First-principles data

An O atom (bonded to 1 In and 3 Zn; 3.72 Å from the defect) at interstitial H (charge +1; as a hydroxyl; nearest metals Zn at 2.3 Å, Ga at 2.4 Å, In at 2.5 Å, In at 2.8 Å and Zn at 3.0 Å) in non-crystalline InGaZnO4 formed by cooling at 3 kelvin per picosecond was studied in r2SCAN (remark: not checked against measurements; a learned potential made the glass; includes a lasting rearrangement of the glass; without the cell's charged background, about 0.2 eV higher per unit of positive charge; with the core hole its sign may differ), where its O 1s binding energy shift in the initial-state approximation, relative to the O mean in the pristine film equals -0.03 eV and its O 1s BE shift (initial state only, same atom, defective minus pristine) equals -0.06 eV. An O atom (bonded to 2 In and 2 Ga; to 1 In and 2 Ga without the defect; 3.97 Å from the defect) at an O vacancy (charge +2; the missing O was bonded to 1 In, 2 Ga and 1 Zn; nearest metals In at 2.2 Å, Ga at 2.2 Å, Ga at 2.4 Å, Zn at 3.1 Å and Ga at 3.2 Å) in amorphous multicomponent oxide with In, Ga and Zn cations in a mole ratio of 4:2:3 was studied in r2SCAN (remark: not checked against measurements; a learned potential made the glass; the structure isn't a minimum in HSE06; without the cell's charged background, about 0.2 eV higher per unit of positive charge; with the core hole its sign may differ), where its O 1s binding energy shift in the initial-state approximation, relative to the O mean in the pristine film equals -0.07 eV and its O 1s BE shift (initial state only, same atom, defective minus pristine) equals 0.17 eV.